1. Ge$_{3}$SiSn$_{6}$ in R3m, rhombohedral, +0.8% biaxial strain in the (0001) plane: PBE strain component in the direction normal to (0001) -0.445 %
2. Ga3Al2As4Sb in R3m, +1.6% biaxial strain in the (0001) plane: PBEsol strain component in the direction normal to (0001) -0.770 %
3. BrPZn$_{2}$ in R3m, rhombohedral, +2% biaxial strain in the (0001) plane: PBE+D3(BJ) strain component in the direction normal to (0001) -1.062 %
4. TaPbS$_{2}$ (tantalum lead sulfide) in P6$_{3}$/mmc, hexagonal, -2.4% biaxial strain in the (0001) plane: PBE strain component in the direction normal to (0001) 0.738 %
5. ReRu in P3m1, -3% biaxial strain in the (0001) plane: PBEsol strain component in the direction normal to (0001) 1.798 %
6. In3V3N8 in P-6, -1.6% biaxial strain in the (0001) plane: PBE strain component in the direction normal to (0001) 0.971 %
7. ClNSr$_{2}$ in R-3m, rhombohedral, -3% biaxial strain in the (0001) plane: PBE strain component in the direction normal to (0001) 1.732 %
8. CaNi$_{4}$O$_{8}$ (calcium nickel oxide) in R-3m, rhombohedral, -1.2% biaxial strain in the (0001) plane: PBE strain component in the direction normal to (0001) 0.815 %
9. Co3Sn2S2 in R-3m, -1% biaxial strain in the (0001) plane: PBE strain component in the direction normal to (0001) 0.605 %
10. Hf$_{2}$ZrNb$_{3}$N$_{6}$ (hafnium zirconium niobium nitride) in P3m1, trigonal, +2% biaxial strain in the (0001) plane: LDA strain component in the direction normal to (0001) -1.838 %
11. ScAlO$_{3}$ (scandium aluminum oxide) in R3c, rhombohedral, -1.6% biaxial strain in the (0001) plane: LDA strain component in the direction normal to (0001) 1.380 %
12. TaWMoN$_{3}$ (tantalum tungsten molybdenum nitride) in R3, rhombohedral, -0.75% biaxial strain in the (0001) plane: PBE strain component in the direction normal to (0001) 0.447 %